{"formula": "MgSiO3", "sg": "Pbcn", "case": "(010) surface", "xc": "r2SCAN", "surface energy [J/m²]": 1.3}
{"formula": "Ba2ZnO3", "sg": "#15", "case": "(11-1) surface plane", "xc": "r2SCAN+rVV10", "surface energy [J/m²]": 0.9}